{"formula": "gallium monoarsenide", "case": "nearest-neighbor N_As–O_As pair, charge 0, spin 1/2, about Cs symmetry, nucleus: As with 4 Ga at 2.45 to 2.46 Å, 6.28 Å from the atom with the most spin, mean of 2 alike", "xc": "DD-PBE0 on HSE06 geometries", "remark": "this charge is never the stable one; the isotropic part lacks core polarization", "⁷⁵As isotropic hyperfine coupling constant a_iso [MHz]": 38.2, "⁷⁵As anisotropic hyperfine constant b (A∥ = a + 2b) [MHz]": 5.25}